## Si8Ta6VZr3 (P1)
DFT-HSE06 results
theoretical band gap: 0.00 eV

## Al3O14SbSi2Sr3 (P321), under biaxial strain of -1.5% in the (0001) plane
DFT-PBEsol results
theoretical band gap: 4.14 eV

## LiNaO6Ta2 (R3), R3-type order, 46% pairs of dissimilar atoms
GW (G0W0 from r2SCAN) results
theoretical band gap: 6.86 eV

## CoGeZn2 (P6_3/mmc)
rMS-RPBEl results
theoretical band gap: 0.00 eV

## CsPbI3 (Cmcm)
WC results
theoretical band gap: 2.29 eV

## CdGd3O (R-3m), -2% uniaxial deformation along [0001]
HISS results
theoretical band gap: 0.00 eV

## BrOSb (P4/nmm)
HSE03 results
theoretical band gap: 2.19 eV

## PRbTl (C2/m)
MN12-SX results
theoretical band gap: 0.17 eV